Simulation summary

- (101)-oriented α-cristobalite SiO2 with 4.9 single surface silanol groups per square nanometer, etch step (*NH)(*O)2SiF + HCl(g) → (*NH)(*O)SiClF + *OH (HCl breaking the Si-O back bond; NH in place of one of the site's O neighbours), 1.63 nm² cell: HSE06-D3(BJ)//r2SCAN+rVV10 with a CCSD(T) cluster correction (remark: not checked against measurements) adsorption energy before reaction (negative if bound) -0.34 eV, reaction energy (from the separated reactants to the product) 0.93 eV
- amorphous indium gallium zinc oxide with an atomic ratio of In:Ga:Zn = 1:4:1, Ga atom (bonded to 4 O; to 5 O without the defect; 3.53 Å from the defect) at an O vacancy holding two H (charge 0; as two H on metals; the missing O was bonded to 2 Ga and 1 Zn; nearest metals Ga at 1.8 Å, Ga at 2.4 Å, Zn at 2.6 Å, Ga at 3.0 Å and Ga at 3.6 Å): LAK on r2SCAN geometries (remark: such values missed their lab check; a learned potential made the glass; includes a lasting rearrangement of the glass) quadrupole coupling C_Q of ⁷¹Ga -26.5 MHz
- clean Ru(0001) surface, C atom (in C2H6N; bonded to 3 H and N; C-N 1.44 Å) of the adsorbed product of the step Ta(NMe2)5 → Ta(NMe2)4* + NMe2*, coverage 0.99 per nm²: PBEsol ΔSCF on r2SCAN+rVV10 geometries (remark: not checked against measurements; the product may have lower forms) core-level C 1s binding-energy shift (relative to C bonded to 3 H and N in gaseous Ta(NMe2)5, after adding the adsorbate-free surface's work function) -0.05 eV
- a-In-Ga-O (cation ratio In:Ga = 2:1), In atom (neighbours O at 2.20, 2.22, 2.29, 2.31 and 2.38 Å; H at 1.90 Å; nearest metal Ga at 3.31 Å; 1.9 Å from the defect) at an O vacancy holding one H (charge +1; as H on metal; the missing O was bonded to 4 In; nearest metals In at 2.2 Å, In at 2.2 Å, In at 2.4 Å, In at 2.6 Å and In at 3.6 Å): r²SCAN (remark: such values missed their lab check, which had only other elements; a learned potential made the glass) quadrupole coupling C_Q of ¹¹⁵In -72 MHz, field-gradient asymmetry η 0.84
- elementary step SiH2I2* → SiH2I* + I* on the Si termination of Mo3Si(110) at 14.8 nm⁻² F precoverage, 1.35 nm² cell: r2SCAN+rVV10//rev-vdW-DF2 (remark: the same calculation in rev-vdW-DF2 missed its lab check on clean surfaces' barriers; the surface itself rearranges; the layer rearranges into a lower form than its reference; an adsorbed state may be short-lived; it may split as it lands; the layer has a lower arrangement that the search missed; counts from the reactant's rearranged layer; the top may be too high, as its layer is in a higher form than the reactant's; may include a further rebuilding of the surface; only an estimate, as no saddle converged) activation barrier from the adsorbed reactant 2.22 eV
- hydroxylated monoclinic HfO2(001), with 7.6 bridging OH per nm², surface O atom (bonded to 2 Hf; accepting an H bond from N; 0.8 Å below the adsorbate-free surface's top heavy atom) beside reacted HfCp(NMe2)3 (turned into C11H24HfN3 (with H from the slab, on Hf and O)), coverage 0.95 per nm²: r2SCAN ΔSCF on r2SCAN+rVV10 geometries (remark: its lab check passed, but had no case like this; other products may be lower) core-level O 1s binding energy (from the vacuum level of the adsorbate-free surface, calibrated to one measured line) 534.45 eV, core-level O 1s binding-energy shift (relative to the substrate's own line) -0.85 eV, initial-state part of the O 1s shift (relative to the substrate's own line) -0.81 eV, final-state (screening) part of the O 1s shift (relative to the substrate's own line) -0.04 eV
- second intermediate formed when HF2⁻ with NH4⁺ cleaves the Si–Ge bond of the SiGe cluster model SiH(OH)2–GeH3 in water, 3 further explicit waters, etchant at 1 mol/L, its parts already together, associative path; at this point: with the bond broken and a new group on the center: ωB97M-V/SMD//B3LYP-D4 intrinsic atomic orbital charge on the central Si 1.73 e, intrinsic atomic orbital charge on the leaving Ge -0.33 e, Si-F Wiberg bond order (new bond) 0.61
- S adsorbed on clean NiAl(110), coverage 13.0 nm⁻², 0.92 nm² cell: r2SCAN+rVV10 (remark: a rebuilt layer, which a real surface needn't reach; from a provisional projection; r2SCAN+rVV10's magnetism here may be an artefact) mean ICOHP of the intact back bonds to Ni before the modification (surface Al bonded to 1 S of the added atoms) -1.34 eV, mean ICOHP of the intact back bonds to Ni after the modification (surface Al bonded to 1 S of the added atoms) -1.42 eV
- HfO2 with an interfacial layer of SiO2 on Si0.75Ge0.25(001) strained to match silicon, O atom (bonded to 2 Si at 1.61 to 1.63 Å with an angle of 149°; 2.2 Å from the defect's centre; at the Si0.75Ge0.25/SiO2 interface at the channel's lower face) at a Si dangling bond (backed by two Ge and one O) with added Br (charge 0; 0.6 Å into the amorphous SiO2 from the Si0.75Ge0.25/SiO2 interface at the channel's lower face) in a stack: PBEsol ΔSCF on HSE06 geometries (remark: atoms' shifts narrowly missed their lab check; one small model of the interface; the alloy is an ordered stand-in) core-level O 1s binding-energy shift (relative to the same atom without the defect) 0.05 eV, initial-state part of the O 1s shift (relative to the same atom without the defect) 0.07 eV, final-state (screening) part of the O 1s shift (relative to the same atom without the defect) -0.02 eV
- reaction TiCpCl3* → TiCl3* + (Cp)* on Al-terminated Al3Ti(110) precovered with 5.0 C2H5 per nm², 1.4 nm² cell: RPBE//rev-vdW-DF2 (remark: the program warned about an electronic state; the layer rearranges into a higher form than its reference, and a lower one may exist; a lower path, on which other bonds change too, may exist; it binds differently on the clean surface; the clean surface's value is doubtful) energy of the transition state less that on the clean surface, both relative to the gas 4.08 eV
- a-In-Zn-O (cation ratio In:Zn = 1:2), Zn atom (bonded to 5 O; 3.79 Å from the defect) at an O vacancy (charge +2; the missing O was bonded to 2 In and 2 Zn; nearest metals Zn at 2.1 Å, Zn at 2.3 Å, In at 2.4 Å, In at 2.4 Å and Zn at 2.8 Å): LAK on r2SCAN geometries (remark: such values missed their lab check; a learned potential made the glass; includes a lasting rearrangement of the glass) quadrupole coupling C_Q of ⁶⁷Zn 18.2 MHz
- gas-phase dissociative attachment (e + Co(CF3)(CO)4 → CF3⁻ + Co(CO)4): r2SCAN-D4//ωB97X-D3(BJ) (remark: not checked against measurements; the double hybrid and the other functionals disagree) thermochemical threshold energy at 0 K 0.59 eV
- reaction of adsorbed H2O with adsorbed F to give adsorbed HF and adsorbed OH on Ir(211) pre-covered with 12.8 F atoms per nm², 1.09 nm² cell: rev-vdW-DF2 (remark: the layer rearranges into a higher form than its reference, and a lower one may exist) O-H distance in the transition state (breaking bond) 1.96 Å, H-F distance in the transition state (forming bond) 0.97 Å, magnitude of the transition state's imaginary frequency (rigid slab) 508 cm-1, net Bader charge on the adsorbate in the transition state -0.21 e, zero-point correction to the forward barrier -0.08 eV
- dissociation of adsorbed SiH2I2 into adsorbed SiHI2 and H on PF3-precovered Co/Si-terminated CoSi(100) (4.3 PF3/nm²), 1.17 nm² cell: rev-vdW-DF2 Si-H distance in the transition state (breaking bond) 2.30 Å, magnitude of the transition state's imaginary frequency (rigid slab) 407 cm-1, net Bader charge on the adsorbate in the transition state -0.01 e, zero-point correction to the forward barrier -0.07 eV
- GaN (P63mc) with F on 2.78% of the N sites (1.2×10²¹ cm⁻³), periodic array of neutral dopants, at the undoped r2SCAN lattice, site symmetry m, no spin-orbit coupling: TASK on r2SCAN geometries (remark: not checked against measurements; another form is close in energy, and other methods may prefer it; one dopant per cell can't show mixed charge states) number of free carriers per dopant in the host's bands 0.00
- argutite (GeO2), H_{i}–V_{O} pair, charge +1, C2v symmetry, local vibrational mode: the 3rd highest of 3: r²SCAN (remark: the H fills the vacancy) harmonic wavenumber 948 cm-1
- polar orthorhombic (Pca21) Hf0.5Zr0.5O2 with Lu on 6.25% of the cation sites and compensating vacancies on 1.56% of the O sites, (111) film at -2% biaxial strain, one quasi-random Hf15Zr15Lu2O63 cell, uniform polarization reversal with oxygen crossing the cation planes, through Pbcm: HSE06 on r2SCAN+rVV10 geometries computed band gap (at the transition state) 4.68 eV
- the gas-phase dissociative electron attachment e⁻ + ScCl3(SMe2) → ScCl2(SMe2)⁻ (as loosely held pieces) + Cl: CCSD(T)//ωB97X-D3(BJ) (remark: not checked against measurements; spin-contaminated) thermochemical threshold energy at 0 K 4.89 eV
- gas-phase dissociative electron attachment e⁻ + BMe2(NC4H8) → BMe2 + NC4H8⁻, ligand: pyrrolidino: r2SCAN-D4//ωB97X-D3(BJ) (remark: not checked against measurements) thermochemical threshold energy at 0 K 4.46 eV
- clean W(110) surface, band of the skeletal bend at W bonded to S and 10 W (mixed with the skeletal bend at S bonded to C and three W; W-S stretch of S bonded to C and three W; one mode per cell) at the reacting site after the step EtSH → SEt* + H* (EtSH dissociates at a bond to H), 1.1 nm² cell: GGA-PBEsol (remark: such values missed their lab check in r2SCAN+rVV10; the product may have lower forms) harmonic wavenumber 380 cm-1
- MgAl2O4 spinel (Fd-3m), Ru on Al's site: DD-RSH-CAM zero phonon line (electron capture at charge +1) 5.23 eV, relaxation energy (electron capture at charge +1) 1.08 eV, mean phonon energy (electron capture at charge +1) 91 meV, lower bound on the Huang Rhys factor (electron capture at charge +1) 11.9, classical barrier to nonradiative capture (electron capture at charge +1) 3.97 eV, emission peak if radiative (electron capture at charge +1) 4.15 eV
- CH3OH* → CH3O* + H* on acac-precovered Mo(110) (2.3 acac/nm²), 1.75 nm² cell, acac: acetylacetonate: r2SCAN+rVV10//rev-vdW-DF2 (remark: the same calculation in rev-vdW-DF2 missed its lab check on clean surfaces' barriers; the layer has a lower arrangement that the search missed; the barrier may be too high, as the path starts above the reactants' lowest state) activation barrier from the adsorbed reactant 0.59 eV, reverse activation barrier from the separately adsorbed products 2.14 eV
- amorphous indium gallium zinc oxide with an atomic ratio of In:Ga:Zn = 2:3:1, O atom (bonded to 1 In and 2 Ga; 3.53 Å from the defect) at an O vacancy holding one H (charge -1; as H on metal; the missing O was bonded to 2 In, 1 Ga and 1 Zn; nearest metals In at 2.1 Å, Zn at 2.1 Å, Ga at 2.3 Å, In at 2.9 Å and Ga at 3.4 Å): r²SCAN (remark: not checked against measurements; a learned potential made the glass; it may ionize in a larger cell; metals trap two of the electrons, and in HSE06 such forms are almost never as stable as charge +1; without the cell's charged background, about 0.2 eV higher per unit of positive charge; with the core hole its sign may differ) initial-state O 1s binding-energy shift (relative to its element's mean in the defect-free film) -0.35 eV, initial-state O 1s binding-energy shift (relative to the same atom without the defect) -0.02 eV
- the aqueous cleavage of the Si-Si bond of SiH2(SiH3)-SiH3 (a cluster model of silicon) by water, 1 further explicit water, in pure water, direct path with no adduct: ωB97M-V/SMD//B3LYP-D4 (remark: this method missed its lab check; the change with temperature is unreliable) Gibbs energy barrier at 80 °C (largest rise from the reactants or any minimum reached first) 165.8 kJ/mol, log10 of the Eyring rate per bond in s⁻¹ (80 °C, in pure water) -11.7, Gibbs energy barrier at 160 °C (largest rise from the reactants or any minimum reached first) 176.5 kJ/mol, log10 of the Eyring rate per bond in s⁻¹ (160 °C, in pure water) -8.3
- Si3H8 adsorbed on Si-terminated CoSi2(111) precovered with 2.7 Me-amd per nm², 1.49 nm² cell, Me-amd: N,N'-dimethylacetamidinate: RPBE//rev-vdW-DF2 (remark: the same calculation in rev-vdW-DF2 missed its lab check on clean surfaces; the layer has a lower arrangement that the search missed; the clean surface's cell may differ in width) change in adsorption energy from the clean surface (positive if weaker) 0.19 eV
- a-In-Ga-O (cation ratio In:Ga = 3:1), O atom (bonded to 4 In; 2.86 Å from the defect) at an O vacancy (charge +2; the missing O was bonded to 4 In; nearest metals In at 2.2 Å, In at 2.4 Å, In at 2.7 Å, In at 2.7 Å and In at 3.3 Å): r²SCAN (remark: not checked against measurements; a learned potential made the glass; includes a lasting rearrangement of the glass; without the cell's charged background, about 0.2 eV higher per unit of positive charge; with the core hole its sign may differ) initial-state O 1s binding-energy shift (relative to its element's mean in the defect-free film) 0.60 eV, initial-state O 1s binding-energy shift (relative to the same atom without the defect) 0.36 eV
- Zn on Hf's site near the interface of amorphous HfO2 on amorphous InGaZnO4, 0.5 Å into the amorphous HfO2 from interface 2, at a site bonded to 8 O: HSE06 (remark: one site in one model; shallow levels aren't counted; includes a wider rearrangement of the stack) stable charge with the Fermi level at the VBM of amorphous InGaZnO4 2 e, stable charge with the Fermi level at the CBM of amorphous InGaZnO4 -2 e
- Al3Ru2 (I4/mmm, no. 139), vacancy-assisted Sc migration, on Al's site, paired with a vacancy of Al: r²SCAN (remark: this method missed its lab check; an upper bound) activation energy of diffusion at a fixed vacancy concentration 1.23 eV
- thermal ALD of ScSi on Sc/Si-terminated ScSi(010) (axes c < a < b) from Sc(N(CH3)2)3, then Si2H6, doses: 10 Pa for 2 s then 100 Pa for 10 s, with 5 s purges: a mean-field microkinetic model on optB88-vdW//rev-vdW-DF2 (worse than guessing on published processes) (remark: this model missed its lab check; the model has no silicide that is richer in Si; growth from the precursor alone may be false; the model has no sink for the precursor's carbon, so any that stays limits growth; saturation is unsure, as dense layers rebuild the surface; no growth of ScSi, with solid SiC favoured; that may be false, as this functional puts deposition too far uphill) net Sc growth per cycle (100 °C) 0.00 atoms/nm², net Sc growth per cycle (200 °C) 0.00 atoms/nm²
- a-Ga-Zn-O (cation ratio Ga:Zn = 1:2), O atom (bonded to 3 Zn; to 4 Zn without the defect; 2.43 Å from the defect) at interstitial H (charge -1; as H on metal; nearest metals Zn at 1.6 Å, Zn at 1.7 Å, Ga at 2.5 Å, Zn at 2.9 Å and Zn at 2.9 Å): LAK on r2SCAN geometries (remark: such values missed their lab check; a learned potential made the glass; usually not the lowest form at this charge; includes a lasting rearrangement of the glass; the sign means little, as η is near 1) quadrupole coupling C_Q of ¹⁷O -2.88 MHz
- amorphous In-Ga-Zn oxide (In:Ga:Zn = 3:1:1), In atom (bonded to 6 O; 2.57 Å from the defect) at interstitial H (charge +1; as a hydroxyl; nearest metals In at 2.6 Å, In at 2.6 Å, In at 2.6 Å, Ga at 2.7 Å and In at 2.8 Å): r²SCAN (remark: not checked against measurements; a learned potential made the glass; includes a lasting rearrangement of the glass; without the cell's charged background, about 0.2 eV higher per unit of positive charge; with the core hole its sign may differ) initial-state In 1s binding-energy shift (relative to its element's mean in the defect-free film) -0.12 eV, initial-state In 1s binding-energy shift (relative to the same atom without the defect) 0.11 eV
- GaF2(H2O)-NHGa(OH)2(H2O) + H2O2(aq) Ga-N bond-cleavage step without O-O scission, on a cluster model of GaN, 3 further explicit waters, etchant at 1 mol/L, a path on which the metal first binds the new group: ωB97M-V/SMD//B3LYP-D4 (remark: this method missed its lab check; includes the metal's uptake of water; the metal may hold too few waters; forms with a further bridge, which can be much lower, were left out) Gibbs energy of the reactant complex relative to the separated reactants (25 °C) -8.9 kJ/mol, Gibbs energy of the first transition state relative to the separated reactants (2 Ga-O bonds form and H transfer, 25 °C) 27.0 kJ/mol, Gibbs energy of the intermediate relative to the separated reactants (with the bond whole and a new group other than water on the metal, 25 °C) 1.7 kJ/mol, Gibbs energy of the second transition state relative to the separated reactants (Ga-N breaks, 25 °C) 63.7 kJ/mol, Gibbs energy of the product complex relative to the separated reactants (25 °C) -17.6 kJ/mol